{"formula": "Mg3BN3", "sg": "P4/mmm", "case": "-2.4% uniaxial strain along [001]", "xc": "DFT-PBEsol", "frequency of the lowest Γ-point optical mode (negative values denote imaginary frequencies) [cm-1]": 144.2}
{"formula": "KGaSnS4", "sg": "I-4", "case": "biaxial ε∥ = +1.5%, (001) plane", "xc": "DFT-r2SCAN", "frequency of the lowest Γ-point optical mode (negative values denote imaginary frequencies) [cm-1]": 74.17, "orientationally averaged electronic relative permittivity εr,∞": 4.402, "directionally averaged long-wavelength refractive index": 2.098, "ne − no": -0.068}